Computed values

With r²SCAN+rVV10, we obtain for InCp adsorbed on hydroxylated α-Al2O3(0001), with 15.3 bridging OH per nm² (coverage 0.73 per nm², intact) a shortest nonbonded In···O distance between adsorbate In and surface O of 2.78 angstrom and a largest In-C bond length change, adsorbed minus free molecule of 0.110 angstrom.